First-principles data

Crystal & Symmetry & System & Method & Remark & Work function φ [eV] \\
\hline
IrAu$_8$ & I4/mmm & (110) surface, thickness t = 18.2 Å & HSE & - & 5.1 \\
WCo$_4$Al & P$\bar{3}$m1 & (10$\bar{1}$0) surface, thickness t = 12.0 Å & HISS & - & 4.5 \\
ZrNb$_2$C$_3$ & Immm & (010) surface, thickness t = 4.5 Å & HSE & - & 3.1 \\
cementite-type Cr$_3$C & - & (010) surface, thickness t = 9.9 Å & HSE & - & 4.3 \\
NbMo3S4Se4 & Cm & sheet, 1 layer & DFT-LDA & - & 5.8 \\
CaCo$_4$Sn$_6$ & - & (001) surface slab, around 9 Å in thickness, indices relative to the ordered structure's axes, outermost Sn exchanged for Pb & r²SCAN & - & 4.3 \\
Fe$_2$Co$_2$Ni & I4mm & (100) surface, thickness t = 3.7 Å & GGA-PBEsol & - & 4.4 \\
AgCu$_2$Sn$_4$ & R$\bar{3}$m & (10$\bar{1}$1) surface, thickness t = 11.2 Å & GGA-PBEsol & - & 4.3 \\
GeGaSbSe & - & Au replacing Ge (Au$_{\mathrm{Ge}}$) in a sheet, site fraction 1/9 & r²SCAN & doubtful & 4.9 \\
VMo4 & C2/m & (010) surface, 8.7 Å film & HSE & - & 4.5 \\
V3Ru & Fm-3m & (110) surface, 8.4 Å film & GGA-PBEsol & - & 4.8 \\
Ir$_3$Co & Imm2 & (100) surface, thickness t = 6.7 Å & BEEF-vdW & - & 5.0 \\